First-principles data

1. amorphous SiO2 with 4.1 OH per nm², reaction C2H3O2* + H* → AcOH at a full inhibitor layer of acetic acid (bound by AcOH + OH* → C2H3O2* + H2O; 3.4 per nm²), 1.45 nm² cell: HSE06-D3(BJ)//r2SCAN+rVV10 (remark: r2SCAN+rVV10 missed its lab check on layers' densities and losses; one patch of a glass that a learned potential made; the slab has a lower form) barrier height 1.57 eV, reaction energy to the adsorbed products 0.88 eV, reaction energy to the separated products 1.64 eV, product desorption energy 0.76 eV
2. otherwise Cl-covered Si(001)-2×1, reaction Si2H6(g) → Si2H5* + H* (dissociative adsorption) at the two atoms of one dimer (bare Si and bare Si), 2.36 nm² cell: HSE06-D3(BJ)//r2SCAN+rVV10 (remark: r2SCAN+rVV10 missed its lab check on barriers) E_a (relative to the adsorbed state) 0.24 eV, saddle-point energy relative to the separated reactants -0.62 eV, activation energy of the reverse reaction 1.97 eV